HISS gives the Va_O–Ca_Hf pair in m-HfO2 (on the O site with 3 Hf neighbours at a mean 2.08 Å, net spin 0 μB at charge +2 and 1 μB at charge +1, in a metastable form at charge +1) (remark: one charge is never the lowest (negative U)) a configuration coordinate displacement ΔQ for the +2/+1 transition of 3.51 amu^½ Å and a largest atomic displacement between the +2 and +1 charge states of 0.17 Å.